## BiTaF8 (Cmmm), at 1.5 GPa
r2SCAN results
calculated lowest direct bandgap: 3.442 eV

## PbSnO2 (P4/nmm), -0.8% biaxial strain in the (001) plane
r2SCAN results
calculated lowest direct bandgap: 1.958 eV

## La4N2Se3 (Pnnm)
HSE06 results
calculated lowest direct bandgap: 2.204 eV

## LiAsF6 (R-3)
HSE06 results
calculated lowest direct bandgap: 7.561 eV